First-principles data

YCrVO$_{7}$ [P1]; r2SCAN+U; formation energy from the elements: -2.50 eV per atom
P$_{2}$O$_{2}$Cl$_{2}$F$_{2}$ [P2$_{1}$/m]; r2SCAN+rVV10; formation energy from the elements: -1.87 eV per atom
Tl$_{2}$InGaTe$_{4}$ [I$\bar{4}$2m]; HSE; formation energy from the elements: -0.46 eV per atom
AgCrP$_{2}$Se$_{6}$ [Fdd2]; GGA-PBE; formation energy from the elements: -0.19 eV per atom
Cs$_{2}$CuBi [Cmcm]; GGA-PBE; formation energy from the elements: -0.23 eV per atom
LuScCm$_{2}$O$_{6}$ [P2$_{1}$/c]; r²SCAN; formation energy from the elements: -3.68 eV per atom
Ba8LaFe [P-3m1]; GGA-PBEsol; formation energy from the elements: 0.05 eV per atom
GdFePO [P4/nmm]; r²SCAN; formation energy from the elements: -2.04 eV per atom
La2SnSb4 [P-4m2]; r2SCAN+rVV10; formation energy from the elements: -0.83 eV per atom
YbAuBi [P6$_{3}$mc]; r²SCAN; formation energy from the elements: -0.74 eV per atom
NaTlBr$_{2}$ [I4$_{1}$/amd]; r2SCAN+rVV10; formation energy from the elements: -1.32 eV per atom
BaCrO3 [P63/mmc]; r2SCAN+U; formation energy from the elements: -2.57 eV per atom
PdO(OH) [P21]; HSE; formation energy from the elements: -0.54 eV per atom
Rb2YCuSb2 [P-4m2]; r²SCAN; formation energy from the elements: -0.67 eV per atom
CaPu$_{2}$O$_{6}$ [C2/c]; r²SCAN; formation energy from the elements: -3.20 eV per atom
AcOI [P4/nmm]; r2SCAN+rVV10; formation energy from the elements: -3.11 eV per atom
BaTcTeO6 [P2/c]; r²SCAN; formation energy from the elements: -1.81 eV per atom
KNb$_{3}$O$_{6}$ [P6$_{3}$22]; r2SCAN+rVV10; formation energy from the elements: -2.62 eV per atom
OsSi$_{2}$P$_{4}$ [Cmc2$_{1}$]; r²SCAN; formation energy from the elements: -0.34 eV per atom
LiMn2Sn2S8 [C2]; r²SCAN; formation energy from the elements: -0.74 eV per atom
CaLaMnO$_{4}$ [Aem2]; r2SCAN+U+rVV10; formation energy from the elements: -3.05 eV per atom
LaTa4B4C [Pmmn]; GGA-PBE; formation energy from the elements: -0.61 eV per atom
PbHfO$_{3}$ [Pnma]; r2SCAN+rVV10; formation energy from the elements: -2.73 eV per atom
CuF$_{6}$ [R$\bar{3}$]; r²SCAN; formation energy from the elements: -0.66 eV per atom